Calculated properties

formula & symmetry & method & remark & formation enthalpy [eV atom⁻¹] \\
\hline
Ga3AlN3Sb & R3m & PBEsol & - & -0.47 \\
Sr2PtAu & Amm2 & r2SCAN & - & -0.87 \\
Ca2PdO4 & Cmmm & SCAN+rVV10 & - & -2.26 \\
Na2SrSnI6 & R3 & HSE06 & doubtful: it includes the strain energy of another functional's geometry & -1.35 \\